Calculated properties

With vdW-DF, we obtain for CrIr [P4/mmm] an electronic DOS in a window of about ±0.2 eV centered on the Fermi energy of 0.915 states/eV per atom and a mean Fermi speed of 4.360 10⁵ m/s.

With r2SCAN, we obtain for a neutral Zr vacancy defect in L12 Al3Zr (32 atoms/cell) an electronic DOS in a window of about ±0.4 eV centered on the Fermi energy of 0.316 states/eV per atom.